O vacancy with 2 added H atoms near the amorphous Al2O3/amorphous InGaZn4O7 interface, a-InGaZn4O7 side of interface 1, d = 6.4 Å
functional: HISS
remark: one site in one model; shallow levels aren't counted; the passivant doesn't stay bonded at the defect; a nearby site is lower; a lower state of another sort isn't counted; includes a wider rearrangement of the stack
stable defect charge at E_F − E_V = 0, with E_V that of a-InGaZn4O7: 4 e
q(E_F = E_CBM), a-InGaZn4O7: 0.00 e

oxygen interstitial close to the amorphous HfO2/amorphous InGaZn4O7 interface, a-HfO2 side, 1.9 Å from interface 1, nearest neighbors 2 Hf and 1 O (q = +2), 4 Hf (q = -2)
functional: DFT (r2SCAN)
remark: one site in one model; shallow levels aren't counted
stable defect charge at E_F − E_V = 0, with E_V that of a-InGaZn4O7: 1 e
q(E_F = E_CBM), a-InGaZn4O7: -2 e